Calculated properties

Q: What does r²SCAN give for CuZnW2O8 in P1?
A: The hole mass (at 15° from a) is 5.4 m_e and the hole mass (at 13° from [1−1−1]) is 13 m_e.

Q: What does r²SCAN give for Sc5Ru6Sn in Cmmm?
A: The elastic constant (C44) is 61.3 GPa, the elastic constant (C55) is 59.6 GPa and the elastic constant (C66) is 84.6 GPa.

Task: estimate the r²SCAN result for Sr8InAl2 in Immm.
Answer: mean Bader charge (Sr) 1.08 e, mean Bader charge (In) -2.83 e and mean Bader charge (Al) -2.89 e

Task: estimate the r²SCAN result for CoPt2Zn in Cmmm.
Answer: electrons per atom (filled shells, Co 3d) 7.6, band centre from the Fermi level (filled shells, Co 3d) -2.63 eV, electrons per atom (filled shells, Pt 5d) 9.2, band centre from the Fermi level (filled shells, Pt 5d) -3.53 eV, electrons per atom (filled shells, Zn 3d) 10 and band centre from the Fermi level (filled shells, Zn 3d) -7.35 eV